Simulation summary

YTi2Pd9 (space group #123) by r2SCAN => energy of formation -0.74 eV/atom
LiTi3O6 (space group #8) by r2SCAN => shear modulus 71 GPa, Young's modulus 188 GPa
MgIrO4 (space group #13) by r2SCAN => bulk modulus 152 GPa
Y5As2Se (space group #62) by r2SCAN+rVV10 => energy of formation -1.32 eV/atom